First-principles data

The (110) surface of Sc4CoNi3 (P4/mmm) (11.0 Å film) was studied in HSE06 (remark: doubtful), where its D(E) averaged from about 0.2 eV below to about 0.2 eV above E<sub>F</sub> equals 0.361 states/eV per atom.

Within r2SCAN, the (110) face of Y<sub>4</sub>HfRh<sub>5</sub> (P4/mmm) (9.4-Å-thick slab) is found to have a D(E) averaged from about 0.2 eV below to about 0.2 eV above E<sub>F</sub> of 0.658 states/eV per atom.

Within MS-B86bl, the (100) face of FeCoPtNi (I-4m2) (5.5-Å-thick slab) is found to have a D(E) averaged from about 0.2 eV below to about 0.2 eV above E<sub>F</sub> of 0.905 states/eV per atom, a near-E<sub>F</sub> spin polarization of -55.64 % and a max. atomic spin moment m<sub>s</sub> of 3.197 μ_B.

The (11-20) surface of Co4ZnGa3 (R-3m) (10.0 Å film) was studied in HISS (remark: doubtful: the cells may be in different spin or electronic states, so their differences needn't come from the stated change), where its D(E) averaged from about 0.2 eV below to about 0.2 eV above E<sub>F</sub> equals 0.283 states/eV per atom.

The (001) face of Hf<sub>2</sub>CuSi<sub>4</sub> (Cmcm) (7.3-Å-thick slab) was studied in HISS, where its D(E) averaged from about 0.2 eV below to about 0.2 eV above E<sub>F</sub> equals 0.319 states/eV per atom.

NiFe<sub>2</sub>Se<sub>4</sub> (C2/m) was studied in PBEsol, where its D(E) averaged from about 0.2 eV below to about 0.2 eV above E<sub>F</sub> equals 0.781 states/eV per atom, its near-E<sub>F</sub> spin polarization equals 5.91 % and its max. atomic spin moment m<sub>s</sub> equals 0.706 μ_B.

Within HSEsol, MgScS<sub>2</sub> (R-3m) is found to have a D(E) averaged from about 0.2 eV below to about 0.2 eV above E<sub>F</sub> of 0.336 states/eV per atom and a ⟨v<sub>F</sub>⟩ of 5.769 10⁵ m/s.

The (10-10) face of Zr<sub>3</sub>RhGa<sub>5</sub> (P-62m) (22.9-Å-thick slab) was studied in r2SCAN+SOC, where its D(E) averaged from about 0.2 eV below to about 0.2 eV above E<sub>F</sub> equals 0.333 states/eV per atom.

Within PBEsol, the (100) face of LaRuFeP<sub>2</sub> (I-4m2) (3.9-Å-thick slab) (remark: doubtful) is found to have a D(E) averaged from about 0.2 eV below to about 0.2 eV above E<sub>F</sub> of 0.916 states/eV per atom.

Within r2SCAN+SOC, the (100) surface of BaAg2In2 (P4/nmm) (7.2 Å film) is found to have a D(E) averaged from about 0.2 eV below to about 0.2 eV above E<sub>F</sub> of 0.701 states/eV per atom.

Within HISS, the (11-20) face of SrLa<sub>2</sub>P (R3m) (8.1-Å-thick slab) is found to have a D(E) averaged from about 0.2 eV below to about 0.2 eV above E<sub>F</sub> of 1.054 states/eV per atom.

Within r2SCAN, RhIn2 (I4/mcm) is found to have a D(E) averaged from about 0.2 eV below to about 0.2 eV above E<sub>F</sub> of 0.457 states/eV per atom.

The (10-10) face of Zr<sub>2</sub>Ga (P6<sub>3</sub>/mmc) (4.2-Å-thick slab) was studied in LDA, where its D(E) averaged from about 0.2 eV below to about 0.2 eV above E<sub>F</sub> equals 1.635 states/eV per atom.

A slab model of the (11-20) surface of PdSe<sub>2</sub> (~8 Å thick, outermost Pd replaced by Sn) was studied in r2SCAN, where its D(E) averaged from about 0.2 eV below to about 0.2 eV above E<sub>F</sub> equals 0.194 states/eV per atom.

Within r2SCAN, the (100) face of CoPdNi<sub>2</sub> (I-4m2) (5.4-Å-thick slab) (remark: doubtful) is found to have a D(E) averaged from about 0.2 eV below to about 0.2 eV above E<sub>F</sub> of 1.032 states/eV per atom and a near-E<sub>F</sub> spin polarization of -72.55 %.

Within rev-vdW-DF2, a slab model of the (010) surface of Y<sub>2</sub>IrGe (with a thickness of about 8 Å, orientation given in the ordered crystal's own axes) is found to have a D(E) averaged from about 0.2 eV below to about 0.2 eV above E<sub>F</sub> of 0.806 states/eV per atom.